Simulation summary

At the r2SCAN level, Ir3PdGa4 (P4/mmm) shows a density of states at the Fermi level of 0.39 per eV per atom.
At the r2SCAN level, Au<sub>9</sub>Sr<sub>2</sub>Ba (R-3m) shows a mean Bader basin volume V<sub>Bader</sub> of Ba of 25.0 Å³, a mean Bader basin volume V<sub>Bader</sub> of Sr of 18.6 Å³ and a mean Bader basin volume V<sub>Bader</sub> of Au of 23.1 Å³.
At the r2SCAN level, Hf<sub>2</sub>CuF<sub>11</sub> (C2/c) shows a calculated direct gap E<sub>g</sub>^dir of 1.28 eV and a calculated fundamental gap including spin–orbit effects of 1.28 eV.
According to r2SCAN+rVV10, C<sub>12</sub>H<sub>16</sub>FeN<sub>2</sub>O<sub>8</sub> (C2/m) has a hydrostatic pressure coefficient of the energy gap of -64.3 meV/GPa, a calculated hydrostatic deformation potential of the gap (dE_g/dlnV) of 1.13 eV, a calculated logarithmic volume derivative of the minimum direct bandgap of 1.13 eV, a d ln μ/d ln V of the magnetic moment μ of -0.14 and a modulus of hydrostatic compression of 17.6 GPa.
According to r2SCAN+rVV10, PdAsSe<sub>4</sub> (P2/m) has a cell volume per atom of 22 Å³/atom.
At the HSE06 level, CsLiHgSe2 (I-4m2) shows a calculated energy gap of 1.8 eV.
At the r2SCAN level, Pd<sub>15</sub>Y<sub>4</sub>Ca (P4/mmm) shows an interband part of Im ε(ω) at a photon energy of 3 eV of 20 and an interband part of Im ε(ω) at a photon energy of 5 eV of 9.7.
At the HSE06 level, NiAsP (Pmn2<sub>1</sub>) shows a calculated energy gap of 0.0 eV.
At the r2SCAN level, Ni8SiP2 (Immm) shows a width of the photon-energy range with hyperbolic dispersion of 0.00 eV and a mean ε2 over 800–2500 nm (interband only, no Drude term) of 47.
At the r2SCAN level, TaK<sub>2</sub>F<sub>6</sub> (P4<sub>2</sub>/mnm) shows an abs(m<sub>spin</sub>) on Ta (SOC) of 0.39 Bohr magnetons and a net spin moment with SOC of 0.95 μB per formula unit.
At the r2SCAN+rVV10 shifted to the HSE06 gap level, C<sub>21</sub>H<sub>15</sub>ClO (Cc) shows a calculated absorption onset energy minus bandgap of 0.03 eV, a threshold energy for direct absorption of 10 per micrometer of 2.92 eV, an optical absorption coefficient for vertical transitions at a wavelength of 589 nm of 0.00 per μm and a photovoltaic efficiency limit of a 0.5 μm film from direct optical transitions of 5.5 %.
At the r2SCAN level, GaRhGe (F-43m) shows an interband part of Im ε(ω) at a photon energy of 0.5 eV of 36, an interband part of Im ε(ω) at a photon energy of 0.75 eV of 25, an interband part of Im ε(ω) at a photon energy of 1 eV of 16, an interband part of Im ε(ω) at a photon energy of 1.25 eV of 11, an interband part of Im ε(ω) at a photon energy of 1.5 eV of 10 and an interband part of Im ε(ω) at a photon energy of 2 eV of 8.1.
According to r2SCAN, GaV<sub>5</sub>Si<sub>2</sub> (I4/mcm) has a formation energy of -0.5 eV per atom.
According to r2SCAN, InCdF<sub>5</sub> (C2/c) has a distance to the convex hull of 48 meV/atom, an energy of cohesion of 3.75 eV per atom and a mass per unit volume of 4.87 g/cm³.
At the r2SCAN+U level, Co<sub>2</sub>V<sub>3</sub>WP<sub>6</sub>O<sub>24</sub> (P1) shows a magnetization of 0.026 T.
According to r2SCAN, Sc<sub>6</sub>C<sub>2</sub>SeS<sub>3</sub> (C2/m) has a reflectivity at 450 nm of 28 %, a reflectivity at 550 nm of 30 %, a reflectivity at 633 nm of 23 % and a reflectivity at 650 nm of 22 %.
According to r2SCAN+rVV10, Au<sub>2</sub>AgF<sub>12</sub> (P-1) has an electron m* (∥ b) of 25 m_e.
At the r2SCAN level, Ir<sub>5</sub>Co<sub>3</sub> (C2/c) shows an abs(m<sub>spin</sub>) on Co (SOC) of 2.03 Bohr magnetons and a net spin moment with SOC of 7.40 μB per formula unit.
At the r2SCAN + SOC level, SrLaCuS3 (Cmcm) shows a SOC-induced valence-band spin splitting of 0.00 meV, a k-linear spin-splitting coefficient of the valence band of 0.00 eV Å, a conduction-band spin splitting of 0.00 meV and a conduction band spin splitting parameter α<sub>c</sub> of 0.00 eV Å.
At the r2SCAN level, FeIr2 (I41/amd) shows a cell volume per atom of 14 Å³/atom.
At the r2SCAN+rVV10 level, PuZnCl<sub>6</sub> (P-31m) shows an n-type DOS effective mass of 18 m_e, a CB effective density of states at room temperature of 2e+21 cm^-3, an E(next same-spin CB) − E(lowest CB) of 0.39 eV, an energy separation to the opposite-spin conduction band minimum of 0.98 eV, a m<sub>h</sub>* of 3.1 m_e and a m<sub>dh</sub>* of 3.3 m_e.
At the r2SCAN level, ZrCa<sub>6</sub>O<sub>8</sub> (Fm-3m) shows a 4d-projected electron count per Zr site in the occupied bands of 1.9, an occupied Zr 4d band center relative to the valence band maximum of -2.19 eV, a 2p-projected electron count per O site in the occupied bands of 5.3 and an occupied O 2p band center relative to the valence band maximum of -1.15 eV.
According to r2SCAN, Ag<sub>2</sub>RhCa<sub>6</sub> (P-62m) has an unscreened Drude plasma frequency ħω_p of 2.71 eV, an unscreened plasma energy (minimum over polarisation directions) of 2.66 eV, a lowest plasmon energy ħω_pl of 9.54 eV, a plasmonic FOM (−Re ε/Im ε) at 633 nm of 0.75, a solar absorptance of an opaque sample of 35 % and a visible light transmittance of a 10 nm film of 43 %.
At the r2SCAN+U level, PaAlMnO<sub>5</sub> (C2/c) shows a distance to the convex hull of 272 meV/atom, a mass per unit volume of 7.27 g/cm³ and a ΔH<sub>f</sub> (incl. SOC) of -3.069 eV per atom.
According to r2SCAN, MoHf<sub>2</sub>C<sub>3</sub> (P-3m1) has an absolute value of eQV_zz/h at the molybdenum nucleus of 3.85 MHz and a highest Mo NQR frequency of 1.16 MHz.
According to r2SCAN, Ga<sub>6</sub>LaCa<sub>2</sub> (P6/mmm) has a reflectivity at 450 nm of 43 %, a reflectivity at 550 nm of 44 %, a reflectivity at 633 nm of 48 % and a reflectivity at 650 nm of 47 %.
At the r2SCAN level, SCBO (SrCu<sub>2</sub>(BO<sub>3</sub>)<sub>2</sub>) (I-42m) shows an electron effective mass in the ab plane of 2.5 m_e and an electron effective mass along [001] of 42 m_e.
At the r2SCAN level, Sc<sub>3</sub>Te<sub>2</sub>S<sub>2</sub> (C2/m) shows an elastic constant C<sub>46</sub> of 3.2 GPa.
At the r2SCAN level, YMg3Pd12 (P4/mmm) shows an interband part of Im ε(ω) at a photon energy of 3 eV of 12 and an interband part of Im ε(ω) at a photon energy of 5 eV of 5.9.
According to r2SCAN, Ca3Pd2 (R-3) has a plasma frequency ω<sub>p</sub> of 2.62 eV, an RMS Fermi velocity of 4.27 ×10⁵ m/s, an interconnect figure of merit ρλ of 32.9 ×10⁻¹⁶ Ω m², a smallest intraband plasma frequency of 2.40 eV, a highest plasma frequency ω<sub>p</sub> in any direction of 3.03 eV and a product of resistivity and electron mean free path along the most favourable axis of 27.1 ×10⁻¹⁶ Ω m².
According to r2SCAN, Be<sub>9</sub>Ta<sub>2</sub>Ti (R-3m) has a mean net atomic charge of Ti from Bader analysis of 1.26 e, a mean net atomic charge of Ta from Bader analysis of 0.03 e and a mean net atomic charge of Be from Bader analysis of -0.15 e.
According to r2SCAN+U+rVV10, manganese tetrafluoride (MnF<sub>4</sub>) (P2<sub>1</sub>/c) has a formation energy of -2.4 eV per atom. When MnF4 (phase not stated) is measured, the formation enthalpy is -1108 kJ/mol (298 K).